Computed values

| Formula | System | Functional | Remark | Electron-impact ionization rate constant (Maxwellian EEDF, T_e = 2 eV) [m³/s] | Electron-impact ionization rate constant (Maxwellian EEDF, T_e = 3 eV) [m³/s] | Electron-impact ionization rate constant (Maxwellian EEDF, T_e = 5 eV) [m³/s] | Electron-impact ionization rate constant (Maxwellian EEDF, T_e = 10 eV) [m³/s] |
|---|---|---|---|---|---|---|---|
| gaseous Ga(NEtMe)3 | name: tris(ethylmethylamido)gallium | binary-encounter-Bethe (BEB) theory on G0W0 levels//ωB97X-D3(BJ) | not checked against measurements | 1.4e-15 | 9.1e-15 | 5.3e-14 | 2.7e-13 |
| gaseous Rh(PMe3) | name: (trimethylphosphine)rhodium | binary-encounter-Bethe (BEB) theory on G0W0 levels//ωB97X-D3(BJ) | not checked against measurements | 2.7e-15 | 1.3e-14 | 5.4e-14 | 2.1e-13 |